r²SCAN predicts that InAl3P3Sb (space group Amm2) (remark: doubtful: the gap is so narrow that the bands may be inverted) has an average electron effective mass of 0.31 mₑ. WC gives KRb3S2 (space group No. 115) a mean atomic volume of 36.7 Å³ per atom. r²SCAN gives InLiSeS (space group No. 24) an average electron effective mass of 0.28 mₑ. GGA-PBEsol predicts that AgCu2 (space group No. 164) has a mean atomic volume of 13.2 Å³ per atom. GGA-PBEsol predicts that Ga4Mo2Ti3Hf3 (space group No. 12) has a mean atomic volume of 16.6 Å³ per atom. GGA-PBEsol predicts that BaCa2PBi (space group No. 99) (remark: doubtful) has a harmonic mean of the directional hole effective masses of 0.780 mₑ. r²SCAN gives ZnMgFr2I6 (space group No. 164) a mean atomic volume of 42.0 Å³ per atom. HSE06+BSE gives AuSbO4 (space group No. 82) an Eb (lowest direct exciton) of 1.638 eV and an excitation energy of the lowest-lying bright excitonic state of 3.030 eV.